Simulation summary

1. VIrSi [F-43m]: r2SCAN+rVV10 elastic shear modulus 89 GPa, Young's modulus E 236 GPa
2. LiFeO2 [Pnnm]: PBE, unrelaxed PBE average altermagnetic splitting 0.182 eV, PBE maximum altermagnetic splitting ΔE_max 0.82 eV, maximum spin polarization of the current over all directions (PBE) 43 %, maximum local magnetic moment (PBE) 3.44 μB
3. vanadium tetrafluoride (VF4) [Pmna]: r2SCAN+U+rVV10 calculated band gap 2.1 eV
4. HgTl2I4 [P21]: r2SCAN+rVV10 crystal density 6.62 g cm⁻³, signed distance to the hull of all other phases (positive above) 18 meV per atom, atomisation energy per atom 2.17 eV per atom
5. Zr3Gd4O12 [P-1]: DFT-r2SCAN V/N 14 Å3/atom
6. Ti3AlO [Pm-3m]: DFT-r2SCAN net spin moment 0.3 μB/atom
7. calcium metaniobate (CaNb2O6) [Pmc21]: DFT-r2SCAN crystal density 4.58 g cm⁻³, signed distance to the hull of all other phases (positive above) 37 meV per atom, atomisation energy per atom 6.65 eV per atom [lab value: CaNb2O6 (orthorhombic, Pbcn): density = 4.78 g/cm³ (single crystal, X-ray density, X-ray diffraction)]
8. Ni2La2O5 [C2/c]: DFT-r2SCAN V/N 13 Å3/atom